* trigonal LN, Pt-on-Li substitution, 1 out of 14: r2SCAN+rVV10 substitution energy 7.26 eV
* Al2Mg2S2Se3 [P-3m1]: rVV10 mean atomic volume 22.6 Å³/atom
* manganese platinum oxide (MnPt3O8), neutral O vacancy (next to 3 Pt) in a sheet, 36-atom simulation cell: DFT-HSE06 (remark: not the ground state) electron affinity χ 5.83 eV
* calcium tungsten oxide (Ca2WO5) [C2], (001)-oriented surface, film 21.5 angstroms in thickness: DFT (LDA) E_vac − E_VBM 5.60 eV
* YGe2TaO8 [I-4m2]: DFT-PBEsol formation energy from the elements -2.49 eV atom⁻¹
* tungsten titanium vanadium oxide (WTiV2O8) [Cmmm], Nb-on-vanadium substitution, 1 out of 4: MS0 density of states within about 0.4 eV of the Fermi energy 0.242 states/eV per atom, spin polarization near EF 42.00 %, total spin moment ms of the cell 7.816 μ_B, largest local magnetic moment (spin contribution) 2.030 μ_B
* rhodium nickel germanide (Rh2NiGe) [Fm-3m], (110)-oriented surface, film 6.2 angstroms in thickness: SOGGA net magnetization 0.33 Bohr magnetons per atom
* Nb8Mo, (110) film, about 14 Å thick, with Ta for the outermost Nb: DFT-PBEsol density of states within about 0.2 eV of the Fermi energy 1.340 states/eV per atom
* Pt4Ag intermetallic [C2/m], (001)-oriented surface, film 17.9 angstroms in thickness: DFT-PBEsol electron work function 5.79 eV
* ordered PbSnS1.5Se0.5 [P4mm], (110)-oriented surface, film 5.9 angstroms in thickness: HISS+SOC electron affinity χ 2.98 eV
* D011 nickel trialuminide, Ag-on-Ni substitution, 1 out of 8: MS1 (remark: doubtful: it includes the strain energy of another functional's geometry) substitution energy 1.81 eV
* cobalt nickel platinum selenide (Co3NiPt4Se16) [P1]: r2SCAN+rVV10 formation energy from the elements -0.39 eV atom⁻¹